Calculated properties

CoSi2 in Fm-3m, Y diffusion via vacancies, on Co's site, paired with a vacancy of Co
functional: optB86b-vdW on r2SCAN geometries
remark: not checked against measurements; the host rearranges differently round the pair and the lone vacancy; in the lowest pair an atom of Si has filled the Co vacancy and left its own site empty
solute-vacancy binding energy (positive if they attract): 1.60 eV

molybdenite (MoS2) in P6_3/mmc, F replacing S (F_S), net spin 0 μB at charge +1 and 1 μB at charge 0
functional: DD-r2SCAN
remark: such values missed their lab check
vertical emission energy if radiative (electron capture at charge +1): 0.51 eV
vertical photoionization energy (electron release from charge 0): 1.19 eV
vertical emission energy if radiative (hole capture at charge 0): 0.18 eV
vertical photoionization energy (hole release from charge +1): 0.86 eV

monoclinic ZrO2 in P21/c, Bi on Zr's site, net spin 0 μB at charge +1 and 1 μB at charge 0
functional: DD-r2SCAN + one-dimensional multiphonon theory with HSE06 coupling
remark: one charge is never the lowest (negative U); the host also self-traps holes; other routes probably dominate; depends on where the coupling is taken; such values missed their lab check badly, and real capture can be far faster
direct multiphonon capture cross-section at 300 K (hole capture at charge 0): 1.3e-21 cm²

ferroelectric o-phase (Pca21) HfO2 (111) layer between two grounded Ru (0001) contacts, 6 cation planes thick, hcp Ru strained to fit the film, abrupt single-domain model, polarization counted from cubic fluorite, with 1/2 F added for each outermost cation at its top interface, polarized away from the top interface
functional: r2SCAN+rVV10
remark: not checked against measurements
out-of-plane electric field in the film (negative if it opposes the polarization): -1.5 MV/cm

NbOI2-type TiOCl2 monolayer, relaxed from a polar start
functional: DFT-LDA
remark: not checked against measurements
valence band maximum relative to the vacuum above: -7.674 eV
conduction band minimum relative to the vacuum above: -5.874 eV

α-Al2O3 in R-3c, Si replacing Al neighboring the H interstitial (Si_Al–H_i), net spin 1 μB at charge -1 and 0 μB at charge -2, in a metastable form at charge -2
functional: DD-r2SCAN
mass-weighted displacement ΔQ between the charge states (-1/-2): 1.68 amu^½ Å
largest displacement of an atom between the charge states (-1/-2): 0.15 Å

amorphous multicomponent oxide with In, Ga and Zn cations in a mole ratio of 3:1:1, Ga atom (bonded to 5 O; 2.58 Å from the defect) at interstitial H (charge +1; as a hydroxyl; nearest metals Zn at 2.2 Å, In at 2.4 Å, In at 2.6 Å, Ga at 2.6 Å and In at 2.9 Å)
functional: r2SCAN meta-GGA
remark: not checked against measurements; a learned potential made the glass; without the cell's charged background, about 0.2 eV higher per unit of positive charge; with the core hole its sign may differ
initial-state Ga 1s binding-energy shift (relative to its element's mean in the defect-free film): 0.04 eV
initial-state Ga 1s binding-energy shift (relative to the same atom without the defect): 0.21 eV

Ge(110) surface with each topmost Ge atom bonded to one H atom, etch step (*Ge)(*GeH)GeF2 → the surface without it + GeF2(g) (GeF2 leaving; once the site has reacted with 1 HF), 1.36 nm² cell
functional: r2SCAN+rVV10
remark: not checked against measurements
reaction energy (to the adsorbed products, before desorption): 0.94 eV

zircon-type HfSiO4, Al replacing Si neighboring F replacing O (Al_Si–F_O), charge -1, spin 1/2, about Cs symmetry, nucleus: Si with 4 O at 1.60 to 1.63 Å, 3.64 Å from the atom with the most spin, mean of 2 alike
functional: PBEsol on HSE06 geometries
remark: this charge is never the stable one
net spin on the atom (in its Voronoi cell): 0.009 electrons

an extra Rh atom in amorphous silicon oxycarbide with 9% C and no H, charge -1, Fermi level at mid-gap, mean over cells' lowest sites
functional: PBEsol on r2SCAN geometries
remark: not checked against measurements; the glass is a bond-switching model
solution energy (against bulk Rh): 3.12 eV
solution energy (against a free Rh atom): -3.56 eV

bare β-Si3N4 (0001) surface, Cl atom (bonded to Si, and to Si of the surface; Cl-Si 2.22 Å, Cl-surface Si 2.25 Å; one of 2 alike) of intact adsorbed SiHCl3, coverage 0.67 per nm²
functional: HSE06 ΔSCF on r2SCAN+rVV10 geometries
remark: not checked against measurements; the surface is metastable, as it has a lower form; at best metastable, as a reacted form is lower
core-level Cl 2p3/2 binding-energy shift (relative to Cl bonded to Si in gaseous SiHCl3): -0.01 eV

thermal ALD of Mo2N on Mo/N-terminated β-Mo2N(001) from MoH2Cp2, then NH3, then H2, doses: 10 Pa for 2 s then 100 Pa for 10 s then 100 Pa for 10 s, with 5 s purges
functional: a mean-field microkinetic model on RPBE//rev-vdW-DF2 (worse than guessing on published processes)
remark: this model missed its lab check; the model lacks some of a nitride's states, so a lack of growth may be false; the precursor already loosens a ligand as it lands; the model has no sink for the precursor's carbon, so any that stays limits growth; saturation is unsure, as dense layers rebuild the surface; no growth of Mo2N, with solid Mo2C favoured; that may be false, as this functional puts deposition too far uphill
net Mo growth per cycle (100 °C): 0.00 atoms/nm²
net N growth per cycle (100 °C): 0.00 atoms/nm²